The V_N defect in wurtzite GaN (net spin moment: 1 μB for charge +2, 0 μB for charge +1) was studied in DD-r²SCAN (remark: one charge is never the lowest (negative U); such values missed their lab check), where its emission width at 0 K (electron capture at charge +2) equals 0.42 eV.
The La_Hf-V_O complex in baddeleyite-type HfO2 (O site, CN = 3 (Hf), d_avg = 2.08 Å, M = 0 μB (q = -1), 1 μB (q = -2)) was studied in DFT-r2SCAN (remark: one charge would lose its carrier to a band; the host also self-traps holes; such values missed their lab check), where its emission width at 0 K (hole capture at charge -2) equals 0.47 eV.
Within DFT-r2SCAN, the N_Si defect in beta-Si3N4 (space group P63/m) (total magnetization (μB): 1 for q = 0, 0 for q = -1, metastable minimum for q = -1) (remark: such values missed their lab check) is found to have an emission width at 0 K (electron capture at charge 0) of 0.51 eV and an emission width at 0 K (hole capture at charge -1) of 0.53 eV.
The N_i defect in 4H-SiC (space group P63mc) (net spin moment: 1 μB for charge +2, 0 μB for charge +1) was studied in HISS (remark: such values missed their lab check), where its emission width at 0 K (electron capture at charge +2) equals 0.54 eV.
The V_O defect in α-quartz SiO2 (space group P3221) (total magnetization (μB): 1 for q = +1, 0 for q = 0, metastable minimum for q = 0) was studied in DD-r²SCAN (remark: one charge is never the lowest (negative U); such values missed their lab check), where its emission width at 0 K (electron capture at charge +1) equals 0.71 eV and its emission width at 0 K (hole capture at charge 0) equals 0.74 eV.